We ran DFT-r2SCAN on a (100) slab of orthorhombic NbCoP (space group No. 62) (9.1 Å thick film) and found that its surface energy per unit area is 2.8 J/m2. When a germanium dopant on a silicon site (9-fold site) in hexagonal MgRh₆Si₄ (space group No. 187) (1-in-12 replacement) is calculated with DFT-HSE06, the average DOS within approximately ±0.4 eV of the Fermi level is 0.268 states/eV per atom. We ran r2SCAN+D3(BJ) on a phosphorus dopant on a sulfur site (site 2 of 4) in trigonal Bi₅SbS₄Te₅ (space group No. 156) (dopant: P, 25%) and found that its lattice parameter along the a axis is 4.183 Å, its c is 29.28 Å, its ⟨d_NN⟩ (dopant site, 3-fold coordination) is 2.755 Å and its lattice volume change on a per-atom basis is -2.681 %. When monoclinic Fe₂Co₃Al (space group No. 10) is calculated with MACE-MPA-0 (machine-learned potential), the V/N is 12 Å^3/atom.